DFT results

We ran DFT (PBEsol) on Sc4AlInN6 (Pm) and found that its mean distance from In to its 6 nearest neighbours is 2.273 Å and its mean distance from Al to its 6 nearest neighbours is 2.159 Å.
We ran r2SCAN meta-GGA on Al₄In₂WO₁₂ (P1) and found that its mean distance from In to its 6 nearest neighbours is 2.195 Å.
We ran DFT (PBE) on beta-InGaO₃ and found that its mean distance from In to its 6 nearest neighbours is 2.204 Å.
We ran DFT (PBEsol) on HfIn₂N₃ (Immm) and found that its mean distance from In to its 6 nearest neighbours is 2.404 Å.
When Sc₂InN₃ (P2₁/m) is calculated with DFT (PBEsol), the mean distance from In to its 6 nearest neighbours is 2.315 Å.
When Sc3Al2InN6 (Cm) is calculated with r2SCAN meta-GGA, the mean distance from In to its 6 nearest neighbours is 2.256 Å and the mean distance from Al to its 6 nearest neighbours is 2.171 Å.
When Sc3AlIn2N6 (C2/m) is calculated with r2SCAN meta-GGA, the mean distance from In to its 6 nearest neighbours is 2.319 Å and the mean distance from Al to its 6 nearest neighbours is 2.135 Å.
We ran DFT (PBEsol) on YSc₄In₂N₇ (Cm) and found that its mean distance from In to its 6 nearest neighbours is 2.330 Å.